DFT results

The (010) surface of Mg2MnTe3 (Cc) (ending in MgMnTe2 over MgMnTe2, from the bulk band edges) was studied in hybrid DFT (HSE06), where its ionisation energy equals 6.29 eV.